With PBEsol, we obtain for cation-deficient wurtzite Al0.75Sc0.25N with 4.17% of cation sites vacant to compensate Ge on 12.5% of cation sites (stress-free, one quasi-random Al28Sc12Ge6N48 cell, single domain) (remark: not checked against measurements) an elastic stiffness coefficient c11 (Voigt notation) of 286 GPa, an elastic stiffness coefficient c12 (Voigt notation) of 131 GPa, an elastic stiffness coefficient c13 (Voigt notation) of 105 GPa, an elastic stiffness coefficient c33 (Voigt notation) of 215 GPa and an elastic stiffness coefficient c44 (Voigt notation) of 88 GPa.
Calculations on polar orthorhombic (Pca21) ZrO2 ((001) film at -3% biaxial strain, single domain, axis 1 the long one and 3 along the polarization as counted from fluorite) with PBEsol (remark: not checked against measurements) yield an elastic stiffness coefficient c11 (Voigt notation) of 460 GPa, an elastic stiffness coefficient c22 (Voigt notation) of 377 GPa, an elastic stiffness coefficient c33 (Voigt notation) of 407 GPa, an elastic stiffness coefficient c23 (Voigt notation) of 158 GPa, an elastic stiffness coefficient c13 (Voigt notation) of 148 GPa and an elastic stiffness coefficient c12 (Voigt notation) of 218 GPa.
Calculations on wurtzite Al0.67Sc0.33N with La on 2.08% of the cation sites (stress-free, one quasi-random Al31Sc16LaN48 cell, single domain) with LDA (remark: not checked against measurements) yield an elastic stiffness coefficient c11 (Voigt notation) of 296 GPa, an elastic stiffness coefficient c12 (Voigt notation) of 154 GPa, an elastic stiffness coefficient c13 (Voigt notation) of 139 GPa, an elastic stiffness coefficient c33 (Voigt notation) of 194 GPa and an elastic stiffness coefficient c44 (Voigt notation) of 96 GPa.
Calculations on polar orthorhombic (Pca21) Hf0.5Zr0.5O2 ((101) film at -3% biaxial strain, one quasi-random Hf16Zr16O64 cell, single domain, axis 1 the long one and 3 along the polarization as counted from fluorite) with PBEsol (remark: not checked against measurements) yield an elastic stiffness coefficient c11 (Voigt notation) of 430 GPa, an elastic stiffness coefficient c22 (Voigt notation) of 369 GPa, an elastic stiffness coefficient c33 (Voigt notation) of 376 GPa, an elastic stiffness coefficient c23 (Voigt notation) of 136 GPa, an elastic stiffness coefficient c13 (Voigt notation) of 138 GPa and an elastic stiffness coefficient c12 (Voigt notation) of 194 GPa.
With LDA, we obtain for Hf0.5Zr0.5O2 (Pca2₁) doped with Si at 6.25% of the cation sublattice ((001) film at -2% biaxial strain, one quasi-random Hf15Zr15Si2O64 cell, single domain, axis 1 the long one and 3 along the polarization as counted from fluorite) (remark: not checked against measurements) an elastic stiffness coefficient c11 (Voigt notation) of 408 GPa, an elastic stiffness coefficient c22 (Voigt notation) of 401 GPa, an elastic stiffness coefficient c33 (Voigt notation) of 424 GPa, an elastic stiffness coefficient c23 (Voigt notation) of 157 GPa, an elastic stiffness coefficient c13 (Voigt notation) of 139 GPa and an elastic stiffness coefficient c12 (Voigt notation) of 181 GPa.
With PBEsol, we obtain for Hf0.5Zr0.5O2 (Pca2₁) doped with Ce at 6.25% of the cation sublattice ((111) film at +3% biaxial strain, one quasi-random Hf15Zr15Ce2O64 cell, single domain, axis 1 the long one and 3 along the polarization as counted from fluorite) (remark: not checked against measurements) an elastic stiffness coefficient c11 (Voigt notation) of 227 GPa, an elastic stiffness coefficient c22 (Voigt notation) of 341 GPa, an elastic stiffness coefficient c33 (Voigt notation) of 343 GPa, an elastic stiffness coefficient c23 (Voigt notation) of 100 GPa, an elastic stiffness coefficient c13 (Voigt notation) of 56 GPa and an elastic stiffness coefficient c12 (Voigt notation) of 73 GPa.
Calculations on Ba-doped polar orthorhombic Hf0.5Zr0.5O2 (Pca2₁) with Ba on 6.25% of cation sites and charge-compensating vacancies on 3.12% of O sites ((111) film at +2% biaxial strain, one quasi-random Hf15Zr15Ba2O62 cell, single domain, axis 1 the long one and 3 along the polarization as counted from fluorite) with r2SCAN (remark: not checked against measurements; the polar phase is strongly distorted) yield an elastic stiffness coefficient c11 (Voigt notation) of 194 GPa, an elastic stiffness coefficient c22 (Voigt notation) of 301 GPa, an elastic stiffness coefficient c33 (Voigt notation) of 325 GPa, an elastic stiffness coefficient c23 (Voigt notation) of 76 GPa, an elastic stiffness coefficient c13 (Voigt notation) of 38 GPa and an elastic stiffness coefficient c12 (Voigt notation) of 42 GPa.
Calculations on wurtzite Al0.75Sc0.25N containing 12.5 at.% indium relative to total cations (stress-free, one quasi-random Al30Sc12In6N48 cell, single domain) with r2SCAN (remark: not checked against measurements) yield an elastic stiffness coefficient c11 (Voigt notation) of 305 GPa, an elastic stiffness coefficient c12 (Voigt notation) of 139 GPa, an elastic stiffness coefficient c13 (Voigt notation) of 122 GPa, an elastic stiffness coefficient c33 (Voigt notation) of 247 GPa and an elastic stiffness coefficient c44 (Voigt notation) of 93 GPa.